formula  space group  theory  remark  result
Heusler Pd₂MnSb  -  DFT-r2SCAN  -  lowest formation energy of an AB + BA antisite defect pair 0.57 eV
MgHfCu₄  F4̄3m  DFT-r2SCAN  -  atomic volume 14 A^3/atom
Na₂TiTeO₆  R3  DFT-r2SCAN  -  bulk modulus K 88 GPa
Cd₂ZnSe₂S  Imm2  DFT-r2SCAN  -  atomic volume 25 A^3/atom
α-Nd₂S₃  -  DFT-r2SCAN  4f moments left out  magnetization M 0.0 μB per atom
(116) NbGa₂ surface  I4₁/amd  RPBE  -  RPBE adsorption energy of H -0.23 eV; RPBE adsorption energy of N -0.73 eV; RPBE adsorption energy difference E_ads(H) − E_ads(N) 0.501 eV
(001) sigma-phase Nb₂Pt surface  -  DFT-r2SCAN  -  specific surface energy 2.5 J/m²
Ti₄SnO₁₀  P1̄  DFT-r2SCAN  -  formation energy -3.0 eV/atom